First-principles data

At the r2SCAN-D4//ωB97X-D3(BJ) level, the gas-phase dissociative ionization e⁻ + ZnCpCl → ZnCp + Cl⁺ + 2 e⁻ (remark: not checked against measurements) shows a thermodynamic energy threshold E_thr at 0 K of 17.36 eV.
According to r2SCAN+rVV10//rev-vdW-DF2, the reaction CF2O* → CFO* + F* on Co(0001) (remark: the same calculation in rev-vdW-DF2 missed its lab check) has a forward activation barrier from the adsorbed reactant of 0.04 eV and an apparent activation energy relative to the gas-phase reactant of -0.56 eV.
According to a collision-limit estimate on ωB97M-V//PBE0-D3(BJ) with Lindemann falloff, the gas-phase reaction MoH2Cp2 → MoH2Cp + Cp (remark: not checked against measurements; unsure, as CCSD(T) disagrees; a ground state's spin is unsure; the products need a change of spin) has a common logarithm of an upper bound to k in s⁻¹ at 300 °C, N2 bath gas at 100 Pa of -20.9.
At the rev-vdW-DF2 level, the band of the antisymmetric C-H stretch of CH3 bonded to C (5 modes per cell) at the reacting site before the step O-H* + O-Hf(NEtMe)3* → (O)2Hf(NEtMe)2* + HNEtMe (earlier: Hf(NEtMe)4 binds at O-H and loses NEtMe as HNEtMe) on amorphous SiO2 with 4.1 OH per nm² (1.5 nm² cell) (remark: such values missed their lab check in r2SCAN+rVV10; one small patch, and a learned potential made the glass) shows an intensity-weighted mean harmonic frequency of 3014 cm^-1.
At the r²SCAN level, a Re substitutional on Si (Re_{Si}) in zinc-blende GeSi (F-43m) (remark: the spin is unsure) shows a number of unpaired spins in charge state +1 of 2, a number of unpaired spins in charge state 0 of 1, a number of unpaired spins in charge state -1 of 0.0, an on-site magnetic moment of Re in the +1 charge state, integrated over the PAW sphere of 1.74 μ_B and an on-site magnetic moment of Re in the 0 charge state, integrated over the PAW sphere of 0.88 μ_B.
According to r²SCAN, an isolated [100] wire in vacuum, 0.8 nm in diameter, of MoSi2 (I4/mmm) (12 atoms per unit cell, composition Mo4Si8, competing magnetic state with local moments up to 0.18 μ_B summing to 0.26 μ_B) has an energy difference E − ENM per 12-atom cell of -0.002 eV.
According to rev-vdW-DF2//r2SCAN+rVV10, SiHCl3 adsorbed on β-Si3N4(0001) with 6.0 NH2 and 6.0 NH per nm² (coverage 0.67 per nm², intact) (remark: not checked against measurements) has an adsorption energy, defined as E(adsorbate/surface) − E(surface) − E(free adsorbate) of -0.51 eV.
According to r²SCAN, GaN (P63mc) at a doping level of 2.7×10²¹ cm⁻³ (6.25% substitution of Ga by Mg) (neutral dopants on a regular lattice, r2SCAN cell of the dopant-free crystal, SOC off) (remark: the same calculation in HSE06 missed its lab check) has a calculated shift in bandgap energy from the undoped to the doped crystal (host-like band edges) of 0.079 eV.
According to r2SCAN+rVV10, a surface O atom (bonded to Hf, and to Si of the adsorbate; accepting an H bond from O; level with the adsorbate-free surface's top heavy atom) beside the adsorbed product of the step O-H* + Si(OEt)4 → O-Si(OEt)3* + EtOH on surface-hydroxylated m-HfO2(-111) (2.3 OH_t and 2.3 OH_br per nm²) (surface coverage 0.76 nm⁻²) (remark: the product may have lower forms) has a r(O-Hf) of 2.04 angstrom, a distance from surface O to the bonded Si atom of the adsorbate of 1.64 angstrom and a H-to-acceptor distance in the hydrogen bond received from oxygen of 1.95 angstrom.
At the ωB97M-V//ωB97X-D3(BJ) level, gaseous SnBrI2⁺ (cation of: bromodiiodotin) shows a multiplicity of the electronic ground state of 1.
At the rev-vdW-DF2//r2SCAN+rVV10 level, SiH2Cl2 adsorption on Si(100)-2×1 with a single Cl on each atom of every dimer (undissociated, 0.85 molecules/nm²) (remark: not checked against measurements) shows an adsorption energy, defined as E(adsorbate/surface) − E(surface) − E(free adsorbate) of -0.22 eV.
According to HSE06 (relaxed in HSE06), one H atom captured in an O vacancy in a-InGaZnO_x (In:Ga:Zn = 4:1:1) (site average, EF at the conduction-band edge, referenced to ½O2 and ½H2) (remark: a learned potential made the glass; not checked against measurements; some of its traps are shallow in r2SCAN, and may ionise in a larger cell) has an E^f (q = -1) of 4.84 eV.
According to r2SCAN+rVV10, Pca2₁ Hf0.5Zr0.5O2 with 6.25% Ce on the cation sites (+2% biaxially strained (111) film, disorder represented by a single Hf15Zr15Ce2O64 SQS, concerted polarization flip via Pbcm as the oxygens pass between cations from one side of their plane to the other) (remark: not checked against measurements) has a barrier height for polarization switching of 160.2 meV per formula unit, an energy of the switched state relative to the initial state, with the dopant sites unchanged of -6.4 meV per formula unit, a ferroelectric polarization Ps along c, half of the total reversal 2P_s of 72.3 μC cm⁻² and an out-of-plane component of the spontaneous polarization (Ps) of 41.2 μC cm⁻².
According to r2SCAN+rVV10, antipolar orthorhombic (Pbca) ZrO2 with Si on 12.5% of the cation sites, with the dopants clustered on neighbouring sites (stress-free, Zr28Si4O64 cell) (remark: not checked against measurements; the monoclinic phase is strongly distorted) has an energy referenced to the monoclinic P2_1/c phase of 76.6 meV per formula unit.
According to B2GP-PLYP-D3(BJ)//ωB97X-D3(BJ), the TeH⁺ + I + 2e⁻ channel in electron ionization of gaseous TeHI (remark: not checked against measurements) has a thermodynamic energy threshold E_thr at 0 K of 10.54 eV.
At the ωB97M-V/C-PCM//B3LYP-D4 with no outer waters level, the aqueous half-reaction [RuO(OH)4] + H2O + 2 H⁺ + 2 e⁻ ⇌ [Ru(OH)4(H2O)2] (remark: the same calculation in ωB97M-V/SMD missed its lab check) shows an E° vs SHE of 1.02 V.
According to r2SCAN+rVV10, Pbca-phase Hf0.5Zr0.5O2:W (W on 12.5% of cation sites) with compensating cation vacancies on 6.25% of cation sites (fully relaxed, single Zr14Hf12W4O64 SQS) (remark: not checked against measurements) has a minimum pseudocubic lattice parameter of 4.984 angstrom, a middle pseudocubic lattice parameter of 5.045 angstrom and a longest pseudocubic lattice parameter of 5.231 angstrom.
According to RPBE//rev-vdW-DF2, the reaction Ni(CH2CHCH2)(Cp)* → Ni(cyclo[CCHCHCHCH])(CH2CHCH2)* + H* on Ni-terminated δ-Ni2Si(100) (axes b < a < c) (remark: this method puts whole depositions too far uphill) has a reaction energy for separately adsorbed reactants and products of 0.12 eV.
At the rev-vdW-DF2 level, the surface reaction SiH3OC(CH3)(CHC(CH3)(O))(ads) → acac(ads) + SiH3(ads) on CoSi2(111) with Si termination (acac: acetylacetonate) (remark: this method missed its lab check) shows an apparent activation energy relative to the gas-phase reactant of -0.44 eV.
At the r2SCAN+rVV10 level, MoO2Cl2 adsorbed on a full inhibitor layer of (dimethylamino)trimethylsilane (bound by SiMe3(NMe2) + H* → SiC3H9* + C2H7N; 3.0 per nm²), less one molecule per cell, on hydroxylated m-ZrO2(-111) slab carrying 4.5 bridging OH per nm² (supercell area of 1.33 nm²) shows a shortest distance from the molecule's Cl to the surface's H of 2.29 angstrom, a shortest distance from the molecule's O to the surface's Zr of 2.23 angstrom, a shortest distance from the molecule's Mo to the surface's O of 2.04 angstrom, a vertical distance of the precursor's Mo above the undisturbed layer's highest heavy atom of -1.2 angstrom and a q_Bader of the adsorbed molecule of -0.20 e.
According to r2SCAN+rVV10 on rescaled rev-vdW-DF2 geometries, one H atom replacing one Si atom 4.4 Å under the Si-terminated (112) face of WSi2 in its tetragonal form (H sits at the side of the vacancy, whose formation is included) (remark: the same calculation in rev-vdW-DF2 missed its lab check on pure metals) has a substitution energy (H taken from gaseous ½ H2, Si returned to solid Si) of 2.24 eV.
According to scalar-relativistic CCSD(T), a neutral Na atom interacting with a neutral Cs atom in vacuum (lowest-energy electronic solution found, vs. two non-interacting atoms) (remark: not checked against measurements) has an interaction energy at a separation of 0.6 Å of 686.2 eV, an interaction energy at a separation of 0.7 Å of 426.0 eV, an interaction energy at a separation of 0.8 Å of 264.2 eV, an interaction energy at a separation of 0.9 Å of 166.9 eV, an interaction energy at a separation of 1 Å of 109.4 eV and an interaction energy at a separation of 1.1 Å of 74.75 eV.
At the DD-PBE0 level, interstitial O in non-crystalline InGaZnO4 (at a site where it rests at charge 0 as a peroxide ion, with O bonded to Ga at 1.91 Å, Ga at 2.08 Å, and O bonded to Zn at 2.00 Å, In at 2.17 Å, Fermi level at the conduction band minimum, against ½O2) (remark: a learned potential made the glass; not checked against measurements, and a related check on crystals missed; one site in one model) shows an E^f (q = 0) of 1.09 eV.
At the optB88-vdW//r2SCAN+rVV10 level, the reaction O-H* + MoCl5 → O-MoCl4* + HCl at a full inhibitor layer of acetic acid (bound by AcOH + OH* → C2H3O2* + H2O; 3.9 per nm²), less one molecule per cell, on amorphous Ta2O5 with 4.7 OH per nm² (1.27 nm² cell) (remark: not checked against measurements; one patch of a glass that a learned potential made; the slab has a lower form) shows an apparent barrier (transition state vs. separated reactants) of -0.70 eV, an energy barrier with respect to the adsorbed state of 1.02 eV, a shift of the transition-state energy by the inhibitor, inhibited less uninhibited surface, each at its best site of 1.41 eV, an energy of the adsorbed products relative to the separated reactants of -1.61 eV and a reaction energy from the separated reactants to the separated products of -1.28 eV.
According to r²SCAN, a Ta substitutional on Ga (Ta_{Ga}) in wurtzite GaN (P6_3mc) (total magnetic moment 0 μB for q = +2 and 1 μB for q = +1) (remark: one charge would lose its carrier to a band; this method missed its lab check) has a (2+/+) CTL above the VBM of 2.46 eV and a (2+/+) CTL below the CBM of -0.10 eV.
According to RPBE//rev-vdW-DF2, SiCH3/Mo(110) (remark: the same calculation in rev-vdW-DF2 missed its lab check) has an E_form (ref. CH4(g), SiH4(g), H2(g)) of -0.90 eV.
According to HSE06+D3(BJ)//r2SCAN+rVV10, Ti cluster with 6 atoms on a free-standing MoS2 single layer containing V_S at one in 16 top S sites (unreacted on the surface) (remark: the same calculation in r2SCAN+rVV10 missed its lab check; rests on an intact structure that is metastable against reacting with the surface; the flat form isn't level) has an energy of the heaped or upright form less the flat-lying form of 0.00 eV.
According to ωB97M-V//ωB97X-D3(BJ), the gas-phase dissociative electron attachment e⁻ + SnCl3(NHMe) → SnCl3 + NHMe⁻ (remark: not checked against measurements) has a thermodynamic energy threshold E_thr at 0 K of 2.34 eV.
According to harmonic transition-state theory on RPBE//rev-vdW-DF2, the reaction Al(CH3)I* → AlI* + CH3* on Al-terminated θ-CuAl2(001) has a log10 kf(200 °C) in s⁻¹ of 3.9, a log10 kf(300 °C) in s⁻¹ of 5.3, a log10 kf(400 °C) in s⁻¹ of 6.2 and a lg(k_rev/s⁻¹) at 300 °C, site-normalised, unit coverages of 7.2.
According to LAK, B2 IrAl (remark: not checked against measurements) has a specific Sharvin conductance, (001) plane of 0.292 ×10¹⁵ S/m², a specific Sharvin conductance, (110) plane of 0.282 ×10¹⁵ S/m², a specific Sharvin conductance, (111) plane of 0.282 ×10¹⁵ S/m² and a mean ballistic G/A, averaged over all planes of 0.283 ×10¹⁵ S/m².
According to r2SCAN+rVV10, wurtzite AlN with Sr on 25% of the cation sites and Ti on 25% of the cation sites (stress-free, one quasi-random Al24Sr12Ti12N48 cell) has a longitudinal sound velocity v33^D of 7.35 km/s.
According to r2SCAN+rVV10, the reaction Si-C + H2O → Si-OH + H-C of one molecule with one Si-C bond in a-SiBCN (8 at.% H, Si28B24N54C8H10 supercell) (attack on Si bonded to 3 N and 1 C, at one 1.82 Å bond chosen for a low-energy TS, the leaving C linked to 1 B and 2 Si with angles of 106° and 133° to that bond) (remark: not checked against measurements; the glass is a bond-switching model; other bonds change too; this glass's gap and easiest reactions may be those of defects; counted from a lower form of the glass) has an energy of the pre-reaction complex relative to the gas-phase molecule and the bare glass of -0.70 eV.